DFT results

Re on the Si site (ReSi) (site 2 of 2) in hexagonal Pd2Si (space group P-62m, #189) (5.56% Re-doped) was studied in DFT (r2SCAN), where its near-Fermi-level density of states (DOS, window half-width ≈ 0.4 eV) equals 0.250 states/eV per atom.
Within hybrid DFT (HSE06), FrK2Ag3Bi2 (space group R-3m) is found to have a theoretical E_g of 1.4 eV.